Crystal  Symmetry  Case  Functional  Remark  Result
CoHfF₆  Fm-3m  neutral V_Hf center, 32-site supercell  GGA-PBEsol  -  density of electronic states g(E) within roughly 0.4 eV on either side of the Fermi level 0.331 states/eV per atom; spin polarization near the Fermi level -24.84 %; total spin moment ms of the cell 14.76 μB; maximum local spin moment 2.853 μB
Sc3Sb2Te  C2/c  -  GGA-PBEsol  -  density of electronic states g(E) within roughly 0.4 eV on either side of the Fermi level 0.432 states/eV per atom
Mg₄RhNi  I422  -  r²SCAN  -  density of electronic states g(E) within roughly 0.4 eV on either side of the Fermi level 0.436 states/eV per atom
A15 Nb₃Pt  Pm-3n  -  r²SCAN  -  density of electronic states g(E) within roughly 0.4 eV on either side of the Fermi level 1.062 states/eV per atom
1T-TiSe2  P-3m1  Ca substituting for Ti, 1 in 9  TM  doubtful: the average over energy may be far from the value at the Fermi level itself, and can even change the other way  density of electronic states g(E) within roughly 0.4 eV on either side of the Fermi level 0.287 states/eV per atom
Mo9Pt2Ag  P2/m  -  HISS  -  density of electronic states g(E) within roughly 0.4 eV on either side of the Fermi level 0.553 states/eV per atom
Co₂ZrSi₂  I4/mmm  Na_Zr center, 1/5 substitution  HSE12s  -  density of electronic states g(E) within roughly 0.4 eV on either side of the Fermi level 0.267 states/eV per atom
Ni2SnSb  Pmmn  -  r²SCAN  -  density of electronic states g(E) within roughly 0.4 eV on either side of the Fermi level 0.470 states/eV per atom